We ran LAK on r²SCAN geometries on an O atom (bonded to 1 In, 1 Ga and 2 Zn at 1.87 to 2.27 Å) in amorphous InGaZnO4 (cooled at 3 K/ps) (defect-free, quenched sample 3) (remark: such values missed their lab check; a learned potential made the glass) and found that its ¹⁷O NMR quadrupolar coupling parameter C_Q is 2.18 MHz.